Calculated properties

crystal & system & method & remark & result \\
\hline
gaseous Si(OH)(OEt)2 & name: diethoxo(hydroxo)silicon & binary-encounter-Bethe (BEB) theory on Hartree-Fock orbitals with an ωB97M-V threshold & not checked against measurements & maximum of the total ionization cross section σ_ion(E) for electron collisions 17.6 Å²; energy of the electron-impact ionisation cross-section maximum 83 eV \\
gaseous Ba(OH)2 & name: dihydroxobarium & binary-encounter-Bethe (BEB) theory on Hartree-Fock orbitals with an ωB97M-V threshold & not checked against measurements; too low, as an outer core shell is left out & maximum of the total ionization cross section σ_ion(E) for electron collisions 8.21 Å²; energy of the electron-impact ionisation cross-section maximum 74 eV \\
gaseous SeH(CF3) & name: hydrido(trifluoromethyl)selenium & binary-encounter-Bethe (BEB) theory on Hartree-Fock orbitals with an ωB97M-V threshold & not checked against measurements & maximum of the total ionization cross section σ_ion(E) for electron collisions 7.92 Å²; energy of the electron-impact ionisation cross-section maximum 94 eV \\
gaseous Zn(CH2SiMe3)Cl & name: chloro(trimethylsilylmethyl)zinc & binary-encounter-Bethe (BEB) theory on Hartree-Fock orbitals with an ωB97M-V threshold & not checked against measurements & maximum of the total ionization cross section σ_ion(E) for electron collisions 20.0 Å²; energy of the electron-impact ionisation cross-section maximum 73 eV \\
gaseous NEt3 & name: triethylamine & binary-encounter-Bethe (BEB) theory on Hartree-Fock orbitals with an ωB97M-V threshold & - & maximum of the total ionization cross section σ_ion(E) for electron collisions 18.5 Å² \\
gaseous BBr2 & name: boron dibromide & binary-encounter-Bethe (BEB) theory on Hartree-Fock orbitals with an ωB97M-V threshold & not checked against measurements & maximum of the total ionization cross section σ_ion(E) for electron collisions 9.59 Å²; energy of the electron-impact ionisation cross-section maximum 62 eV \\
gaseous FeH(CO)4 & name: tetracarbonylhydridoiron & binary-encounter-Bethe (BEB) theory on Hartree-Fock orbitals with an ωB97M-V threshold & not checked against measurements; its ionization threshold is unsure; Hartree-Fock's electronic state may differ from DFT's & maximum of the total ionization cross section σ_ion(E) for electron collisions 13.0 Å²; energy of the electron-impact ionisation cross-section maximum 105 eV \\
gaseous Ru(CO)4(NCMe) & name: (acetonitrile)tetracarbonylruthenium & binary-encounter-Bethe (BEB) theory on Hartree-Fock orbitals with an ωB97M-V threshold & not checked against measurements; Hartree-Fock's electronic state may differ from DFT's & maximum of the total ionization cross section σ_ion(E) for electron collisions 21.7 Å²; energy of the electron-impact ionisation cross-section maximum 88 eV \\
gaseous TeCl & name: tellurium monochloride & binary-encounter-Bethe (BEB) theory on Hartree-Fock orbitals with an ωB97M-V threshold & not checked against measurements & maximum of the total ionization cross section σ_ion(E) for electron collisions 8.29 Å²; energy of the electron-impact ionisation cross-section maximum 58 eV \\
gaseous Me2NNH2 & name: 1,1-dimethylhydrazine & binary-encounter-Bethe (BEB) theory on Hartree-Fock orbitals with an ωB97M-V threshold & - & maximum of the total ionization cross section σ_ion(E) for electron collisions 10.3 Å² \\
gaseous S(OH)(OiPr) & name: hydroxo(isopropoxo)sulfur & binary-encounter-Bethe (BEB) theory on Hartree-Fock orbitals with an ωB97M-V threshold & not checked against measurements & maximum of the total ionization cross section σ_ion(E) for electron collisions 14.0 Å²; energy of the electron-impact ionisation cross-section maximum 81 eV \\
gaseous HfBr2 & name: hafnium dibromide & binary-encounter-Bethe (BEB) theory on Hartree-Fock orbitals with an ωB97M-V threshold & not checked against measurements; Hartree-Fock's electronic state may differ from DFT's; spin-contaminated & maximum of the total ionization cross section σ_ion(E) for electron collisions 12.8 Å²; energy of the electron-impact ionisation cross-section maximum 59 eV \\
gaseous PdF3 & name: palladium trifluoride & binary-encounter-Bethe (BEB) theory on Hartree-Fock orbitals with an ωB97M-V threshold & not checked against measurements; its ionization threshold is unsure; Hartree-Fock's electronic state may differ from DFT's & maximum of the total ionization cross section σ_ion(E) for electron collisions 6.80 Å²; energy of the electron-impact ionisation cross-section maximum 120 eV \\
gaseous LaCl3(SMe2) & name: trichloro(dimethyl sulfide)lanthanum & binary-encounter-Bethe (BEB) theory on Hartree-Fock orbitals with an ωB97M-V threshold & not checked against measurements; Hartree-Fock's electronic state may differ from DFT's & maximum of the total ionization cross section σ_ion(E) for electron collisions 23.0 Å²; energy of the electron-impact ionisation cross-section maximum 70 eV \\
gaseous TaCl3(NEtMe) & name: trichloro(ethylmethylamido)tantalum & binary-encounter-Bethe (BEB) theory on Hartree-Fock orbitals with an ωB97M-V threshold & not checked against measurements; Hartree-Fock's electronic state may differ from DFT's & maximum of the total ionization cross section σ_ion(E) for electron collisions 22.9 Å²; energy of the electron-impact ionisation cross-section maximum 74 eV \\
gaseous GaMe2(CH2Ph) & name: (benzyl)dimethylgallium & binary-encounter-Bethe (BEB) theory on Hartree-Fock orbitals with an ωB97M-V threshold & not checked against measurements & maximum of the total ionization cross section σ_ion(E) for electron collisions 24.0 Å²; energy of the electron-impact ionisation cross-section maximum 74 eV \\
gaseous InH2(SiMe3) & name: dihydrido(trimethylsilyl)indium & binary-encounter-Bethe (BEB) theory on Hartree-Fock orbitals with an ωB97M-V threshold & not checked against measurements & maximum of the total ionization cross section σ_ion(E) for electron collisions 17.0 Å²; energy of the electron-impact ionisation cross-section maximum 70 eV \\
gaseous IrCl4 & name: iridium tetrachloride & binary-encounter-Bethe (BEB) theory on Hartree-Fock orbitals with an ωB97M-V threshold & not checked against measurements; Hartree-Fock's electronic state may differ from DFT's & maximum of the total ionization cross section σ_ion(E) for electron collisions 15.7 Å²; energy of the electron-impact ionisation cross-section maximum 75 eV \\
gaseous SiCl2(NEtMe) & name: dichloro(ethylmethylamido)silicon & binary-encounter-Bethe (BEB) theory on Hartree-Fock orbitals with an ωB97M-V threshold & not checked against measurements & maximum of the total ionization cross section σ_ion(E) for electron collisions 18.8 Å²; energy of the electron-impact ionisation cross-section maximum 73 eV \\
gaseous C2H5I & name: iodoethane & binary-encounter-Bethe (BEB) theory on Hartree-Fock orbitals with an ωB97M-V threshold & not checked against measurements & maximum of the total ionization cross section σ_ion(E) for electron collisions 11.1 Å²; energy of the electron-impact ionisation cross-section maximum 62 eV \\
gaseous BBr2I & name: dibromoiodoborane & binary-encounter-Bethe (BEB) theory on Hartree-Fock orbitals with an ωB97M-V threshold & not checked against measurements & maximum of the total ionization cross section σ_ion(E) for electron collisions 14.2 Å²; energy of the electron-impact ionisation cross-section maximum 60 eV \\
gaseous GeF3I & name: trifluoroiodogermane & binary-encounter-Bethe (BEB) theory on Hartree-Fock orbitals with an ωB97M-V threshold & not checked against measurements & maximum of the total ionization cross section σ_ion(E) for electron collisions 9.33 Å²; energy of the electron-impact ionisation cross-section maximum 84 eV \\
gaseous InMe(vinyl) & name: methyl(vinyl)indium & binary-encounter-Bethe (BEB) theory on Hartree-Fock orbitals with an ωB97M-V threshold & not checked against measurements & maximum of the total ionization cross section σ_ion(E) for electron collisions 12.4 Å²; energy of the electron-impact ionisation cross-section maximum 70 eV \\
gaseous InH(OtBu) & name: (tert-butoxo)hydridoindium & binary-encounter-Bethe (BEB) theory on Hartree-Fock orbitals with an ωB97M-V threshold & not checked against measurements & maximum of the total ionization cross section σ_ion(E) for electron collisions 16.4 Å²; energy of the electron-impact ionisation cross-section maximum 78 eV \\